adsorbed Al(CH3)Cl on Rh(111) was studied in rev-vdW-DF2 (remark: some starts fell apart, so it may be short-lived), where its shortest Al–Rh bond length between adsorbate and surface equals 2.48 Å, its shortest Cl–Rh bond length between adsorbate and surface equals 2.44 Å, its aluminum–carbon bond length in the adsorbate equals 1.96 Å, its carbon–hydrogen bond length in the adsorbate equals 1.10 Å and its aluminum–chlorine bond length in the adsorbate equals 2.30 Å.